Task: estimate the ωB97M-V/SMD//B3LYP-D4 with no outer waters result for [Ce(C₆H₈N₃O₂)(H₂O)₇]²⁺(aq) (tricapped trigonal prismatic, doublet, ligand bound by 1 amine N and 1 carboxyl O, protonated at ring N; ligand, in any protonation state: L-histidinate).
Answer: intrinsic atomic orbital charge on Ce 1.42 e, intrinsic atomic orbital charge on the L-histidinate ligand -0.40 e, mean intrinsic atomic orbital charge per water ligand 0.14 e, intrinsic atomic orbital charge on the most positive H 0.426 e and spin population on Ce 1.01

Task: estimate the ωB97M-V/SMD//B3LYP-D4 with no outer waters result for the [Ce(HSO₄)(H₂O)₈]3+ cation in aqueous media (tricapped trigonal prismatic, singlet, ligand bound by 1 sulfuryl O, protonated at sulfuryl O; ligand, in any protonation state: sulfate).
Answer: intrinsic atomic orbital charge on Ce 1.52 e, intrinsic atomic orbital charge on the hydrogen sulfate ligand -0.6 e, mean intrinsic atomic orbital charge per water ligand 0.26 e and intrinsic atomic orbital charge on the most positive H 0.446 e

Task: estimate the ωB97M-V/SMD//B3LYP-D4 with no outer waters result for [Ce(C₂H₅NO₂)₂(OH)₂(H₂O)₄]²⁺(aq) (dodecahedral, singlet, ligand bound by 2 carboxyl O, protonated at amine N ×2; ligand, in any protonation state: glycinate).
Answer: intrinsic atomic orbital charge on Ce 1.33 e, mean intrinsic atomic orbital charge per glycinate ligand 0.34 e, mean intrinsic atomic orbital charge per water ligand 0.14 e, mean intrinsic atomic orbital charge per hydroxide ligand -0.29 e and intrinsic atomic orbital charge on the most positive H 0.429 e